Simulation summary

α-quartz SiO2(0001) with 9.7 geminal silanols per nm², band of the rock of CH3 bonded to Si (the 3rd highest in wavenumber of 3 such; one mode per cell) at the reacting site after the step O-H* + SiMe3(NMe2) → O-SiMe3* + HNMe2, 1.4 nm² cell by r2SCAN+rVV10 (remark: such values missed their lab check in r2SCAN+rVV10; the product may have lower forms) -> harmonic wavenumber 667 cm-1, harmonic wavenumber with D in place of H 502 cm-1